DFT results

compound & symmetry & functional & computed smallest direct gap [eV] \\
\hline
Bi$_{2}$Sb$_{2}$SeTe$_{5}$ & Cm & r²SCAN+D3(BJ) & 0.471 \\